First-principles data

At the r²SCAN level, LiV3Cu3 in Cmmm shows a mass density of 6.56 g/cm³, an E_compound − E_competing phases of 46 meV/atom, an atomisation energy per atom of 3.87 eV/atom and a density of states at the Fermi energy of 0.58 per eV per atom.
According to r²SCAN, In2Mo5O10 in P-1 has a mass density of 7.01 g/cm³, an E_compound − E_competing phases of 3 meV/atom and an atomisation energy per atom of 5.47 eV/atom.
According to r2SCAN+rVV10, Rb3LuF6 in C2/c (ISPIN = 1) has a mass density of 4.81 g/cm³ and an atomisation energy per atom of 4.83 eV/atom.
At the r2SCAN+rVV10 level, InAlO2 in R-3m shows a mass density of 6.21 g/cm³, an E_compound − E_competing phases of 60 meV/atom, an atomisation energy per atom of 5.47 eV/atom and a density of states at the Fermi energy of 0.00 per eV per atom.
According to r²SCAN, Rb7Er6IrS14 in R-3 has a mass density of 5.14 g/cm³ and an E_compound − E_competing phases of 46 meV/atom.
According to r²SCAN, ZrGeO3 in R-3 has a mass density of 4.27 g/cm³ and an atomisation energy per atom of 6.17 eV/atom.
According to r²SCAN, NaLiRh5CuAu4In20 in Cm has a mass density of 9.05 g/cm³, an E_compound − E_competing phases of 34 meV/atom, an atomisation energy per atom of 3.33 eV/atom and a density of states at the Fermi energy of 0.39 per eV per atom.
At the r²SCAN level, Zr in P6/mmm (no spin) shows a mass density of 6.56 g/cm³, an atomisation energy per atom of 5.44 eV/atom and a density of states at the Fermi energy of 1.985 per eV per atom. When Zr (hcp, P63/mmc) is measured, the density is 6.57 g/cm³ (293 K) and the cohesive energy is 146 kcal/mol (heat of sublimation).
At the r²SCAN level, Be2Al3As3Te2 in R3m shows a mass density of 4.21 g/cm³, an E_compound − E_competing phases of 17 meV/atom and an atomisation energy per atom of 3.70 eV/atom.
At the r²SCAN level, Na2Si2O5 in I-4 shows a mass density of 2.15 g/cm³, an E_compound − E_competing phases of 61 meV/atom and an atomisation energy per atom of 5.52 eV/atom. Experiment gives Na2Si2O5 (β, P21/c) a density of 2.56 g/cm³ (direct density measurement).
At the HSEsol level, Pb31TeSe32 in C2/m shows a mass density of 8.29 g/cm³ and an E_compound − E_competing phases of 18 meV/atom.
At the r2SCAN+rVV10 level, Ba2Ge2BN in Ama2 shows a mass density of 4.98 g/cm³, an E_compound − E_competing phases of 25 meV/atom, an atomisation energy per atom of 4.89 eV/atom and a density of states at the Fermi energy of 0.15 per eV per atom.
At the r2SCAN+rVV10 level, RbSn2As2 in C2/m shows a mass density of 5.38 g/cm³, an atomisation energy per atom of 3.14 eV/atom and a density of states at the Fermi energy of 0.174 per eV per atom.
According to r²SCAN, V3Ni9Cu2 in Cmmm has a mass density of 8.74 g/cm³, an atomisation energy per atom of 4.68 eV/atom and a density of states at the Fermi energy of 0.768 per eV per atom.
According to r2SCAN+rVV10, InSnAsO6 in P-31c has a mass density of 6.64 g/cm³, an E_compound − E_competing phases of 57 meV/atom and an atomisation energy per atom of 4.63 eV/atom.
According to r²SCAN, CsNdS2 in P63/mmc has a mass density of 4.51 g/cm³.
At the r²SCAN level, Ba3SrTh4O12 in R3c shows a mass density of 7.41 g/cm³, an E_compound − E_competing phases of 41 meV/atom and an atomisation energy per atom of 6.90 eV/atom.
According to r²SCAN, RuZn in R-3m has a mass density of 9.97 g/cm³, an E_compound − E_competing phases of 145 meV/atom, an atomisation energy per atom of 3.86 eV/atom and a density of states at the Fermi energy of 0.79 per eV per atom.
At the r²SCAN level, Li3Mn3O8 in P4332 shows a mass density of 3.94 g/cm³, an E_compound − E_competing phases of 43 meV/atom and an atomisation energy per atom of 4.72 eV/atom.
According to r2SCAN+U, Mg15Ni16PdO32 in I4/mmm has a mass density of 5.38 g/cm³ and an E_compound − E_competing phases of 35 meV/atom.
At the r2SCAN+U level, Mg6NiFeO8 in I4/mmm shows a mass density of 4.29 g/cm³ and an E_compound − E_competing phases of 15 meV/atom.
According to r²SCAN, SiC in Cmc21 has a mass density of 3.03 g/cm³, an E_compound − E_competing phases of 140 meV/atom and an atomisation energy per atom of 6.30 eV/atom. When SiC (2H wurtzite, P63mc) is measured, the density is 3.2 g/cm³ (single crystal, X-ray density, X-ray diffraction). When SiC (zincblende, F-43m) is measured, the cohesive energy is 6.15 eV per atom.
At the r2SCAN+rVV10 level, BeAuF7 in P3 shows a mass density of 4.40 g/cm³, an E_compound − E_competing phases of 95 meV/atom and an atomisation energy per atom of 3.27 eV/atom.
At the r²SCAN level, Li6CdGe3Te2Se4S4 in C2 shows a mass density of 3.72 g/cm³ and an E_compound − E_competing phases of 14 meV/atom.